Calculated properties

We ran HSE06 hybrid DFT on Ga₄NbVP₂O₁₆ (I4̄) (remark: doubtful) and found that its electron band mass is 6.33 m₀.

When CuCd2AlS4 (I-4) is calculated with TASK, the electron band mass is 0.25 m₀.

When BeAg2SiTe3Se (P1) is calculated with r2SCAN meta-GGA, the electron band mass is 0.31 m₀.

We ran sX-LDA on WSTe (Pm) and found that its electron band mass is 0.52 m₀.